{"compound": "NiMn₂Cr", "space_group": "P4/mmm, No. 123", "method": "DFT-r2SCAN", "V/N [Å³/atom]": 13.1}
{"compound": "InAg₂F₅", "space_group": "Pnma, No. 62", "method": "DFT-r2SCAN", "formation energy per atom [eV per atom]": -2.01}
{"compound": "Sr3Ag2Ga7", "space_group": "R-3m", "method": "DFT-r2SCAN", "ρ × λ (worst axis) [×10⁻¹⁶ Ω m²]": 19.7}
{"compound": "Sc3Ni4Ge4", "space_group": "Immm", "method": "DFT-r2SCAN", "average Bader volume per Sc atom [Å³]": 11.0, "average Bader volume per Ni atom [Å³]": 14.9, "average Bader volume per Ge atom [Å³]": 18.8}
{"compound": "filled skutterudite SnCo₄Sb₁₂", "method": "DFT-r2SCAN", "absorption cross section per unit volume of a small sphere in water from 400 to 700 nm [μm²/μm³]": 7.3, "absorption cross section per unit volume of a small sphere in water from 700 to 1350 nm [μm²/μm³]": 2.6}
{"compound": "HfNbSb", "space_group": "Pmmn", "method": "DFT-r2SCAN", "electronic DOS at the Fermi energy [per eV per atom]": 0.37}
{"compound": "Ga₂Cu₂MgLa", "space_group": "P3̄m1, No. 164", "method": "DFT-r2SCAN", "real dielectric function ε_1(633 nm)": -1.7, "imaginary relative permittivity (2nk) at 633 nm": 13}
{"compound": "Ti6C2O3N", "space_group": "C2/m", "method": "DFT-r2SCAN", "formation energy per atom [eV per atom]": -2.09}
{"compound": "Ni₂YCaGe₄", "space_group": "Amm2, No. 38", "method": "DFT-r2SCAN", "elastic constant C11 [GPa]": 169, "elastic constant C12 [GPa]": 46.4, "elastic constant C13 [GPa]": 91.3, "elastic constant C22 [GPa]": 142, "elastic constant C23 [GPa]": 65.6, "elastic constant C33 [GPa]": 164}
{"compound": "Fe₁₃Ge₃", "space_group": "Pm3̄m, No. 221", "method": "DFT-r2SCAN", "electronic DOS at the Fermi energy [per eV per atom]": 0.65}
{"compound": "GaPt₂Sc₂Ge₃", "space_group": "Cm, No. 8", "method": "DFT-r2SCAN", "average Bader charge of Sc [e]": 1.59, "average Bader charge of Pt [e]": -1.33, "average Bader charge of Ga [e]": 0.06, "average Bader charge of Ge [e]": -0.19}
{"compound": "Au₂B₂SeS₃", "space_group": "C2, No. 5", "method": "DFT-r2SCAN", "V/N [Å³/atom]": 16.7}
{"compound": "Tl₅AtCl₄", "space_group": "C2/m, No. 12", "method": "DFT-HSE06", "theoretical minimum direct band gap [eV]": 2.76, "theoretical E_g (with SOC) [eV]": 2.18, "theoretical minimum vertical band gap in the presence of SOC [eV]": 2.23}
{"compound": "AgRb₂H₃", "space_group": "Fmmm, No. 69", "method": "r2SCAN+rVV10", "convex hull distance ΔE_hull [meV per atom]": 57, "atomization energy per atom [eV per atom]": 2.10, "ρ [g/cm3]": 3.03}
{"compound": "TlMgP", "space_group": "R3̄m, No. 166", "method": "r2SCAN+rVV10", "Fermi-level DOS projected onto Tl 6s orbitals (per eV per Tl atom)": 0.017, "Fermi-level DOS projected onto Tl 6p orbitals (per eV per Tl atom)": 0.077, "Fermi-level DOS projected onto P 3p orbitals (per eV per P atom)": 0.044}
{"compound": "GdRbF₄", "space_group": "P4/mmm, No. 123", "method": "DFT-r2SCAN", "convex hull distance ΔE_hull [meV per atom]": 28, "atomization energy per atom [eV per atom]": 5.30, "ρ [g/cm3]": 5.27}